Calculated properties

transition-state theory on r2SCAN-D4//PBE0-D3(BJ) run on gas-phase reaction AlH2(NiPr2) → AlH2(NHiPr) + propene (remark: not checked against measurements) finished: log10(k∞/s⁻¹) at 200 °C = -17.5, log10(k∞/s⁻¹) at 300 °C = -12.1, log10(k∞/s⁻¹) at 400 °C = -8.2
transition-state theory on CCSD(T)//PBE0-D3(BJ) run on gas-phase reaction Hf(iPr)(NMe2)3 → HfH(NMe2)3 + propene (remark: not checked against measurements) finished: log10(k∞/s⁻¹) at 200 °C = -2.9, log10(k∞/s⁻¹) at 300 °C = -0.2, log10(k∞/s⁻¹) at 400 °C = 1.8
transition-state theory on CCSD(T)//PBE0-D3(BJ) run on gas-phase reaction AlMe2(OiPr) → AlHMe2 + Me2CO (remark: not checked against measurements; the saddle lies below the separated products) finished: log10(k∞/s⁻¹) at 200 °C = -3.1, log10(k∞/s⁻¹) at 300 °C = -0.2, log10(k∞/s⁻¹) at 400 °C = 1.9
transition-state theory on r2SCAN-D4//PBE0-D3(BJ) run on gas-phase reaction SnH3(NiPr2) → SnH4 + iPrN=CMe2 (remark: not checked against measurements) finished: log10(k∞/s⁻¹) at 200 °C = -11.0, log10(k∞/s⁻¹) at 300 °C = -6.7, log10(k∞/s⁻¹) at 400 °C = -3.7
transition-state theory on r2SCAN-D4//PBE0-D3(BJ) run on the gas-phase reaction ZnMe(O2CH) → ZnHMe + CO2 (remark: not checked against measurements) finished: log10(k∞/s⁻¹) at 200 °C = -0.3, log10(k∞/s⁻¹) at 300 °C = 2.2, log10(k∞/s⁻¹) at 400 °C = 3.9
transition-state theory on PBE0-D3(BJ) run on the gas-phase reaction TaEtF4 → TaHF4 + C2H4 (remark: not checked against measurements; the saddle lies below the separated products) finished: log10(k∞/s⁻¹) at 200 °C = -4.1, log10(k∞/s⁻¹) at 300 °C = -1.2, log10(k∞/s⁻¹) at 400 °C = 0.9
transition-state theory on PBE0-D3(BJ) run on gas-phase reaction ZrCp2(NMe2)2 → ZrCp2H(NMe2) + MeN=CH2 (remark: not checked against measurements) finished: log10(k∞/s⁻¹) at 200 °C = -9.1, log10(k∞/s⁻¹) at 300 °C = -5.2, log10(k∞/s⁻¹) at 400 °C = -2.5
transition-state theory on CCSD(T)//PBE0-D3(BJ) run on the gas-phase reaction ZnMe(NiPr2) → ZnMe(NHiPr) + propene (remark: not checked against measurements) finished: log10(k∞/s⁻¹) at 200 °C = -15.4, log10(k∞/s⁻¹) at 300 °C = -10.4, log10(k∞/s⁻¹) at 400 °C = -6.9
transition-state theory on ωB97M(2)//PBE0-D3(BJ) run on gas-phase reaction GaH2(OiPr) → GaH + iPrOH (remark: not checked against measurements) finished: log10(k∞/s⁻¹) at 200 °C = -13.0, log10(k∞/s⁻¹) at 300 °C = -8.3, log10(k∞/s⁻¹) at 400 °C = -5.1
transition-state theory on CCSD(T)//PBE0-D3(BJ) run on gas-phase reaction SnMe3(OtBu) → SnMe3(OH) + Me2C=CH2 (remark: not checked against measurements) finished: log10(k∞/s⁻¹) at 200 °C = -14.3, log10(k∞/s⁻¹) at 300 °C = -9.4, log10(k∞/s⁻¹) at 400 °C = -5.9
transition-state theory on r2SCAN-D4//PBE0-D3(BJ) run on gas-phase reaction GeH3(NEtMe) → GeH4 + MeN=CHMe (remark: not checked against measurements) finished: log10(k∞/s⁻¹) at 200 °C = -18.5, log10(k∞/s⁻¹) at 300 °C = -12.8, log10(k∞/s⁻¹) at 400 °C = -8.9
transition-state theory on r2SCAN-D4//PBE0-D3(BJ) run on gas-phase reaction BiH2Me → BiH + CH4 (remark: not checked against measurements; the products need a change of spin) finished: log10(k∞/s⁻¹) at 200 °C = -2.7, log10(k∞/s⁻¹) at 300 °C = 0.1, log10(k∞/s⁻¹) at 400 °C = 2.1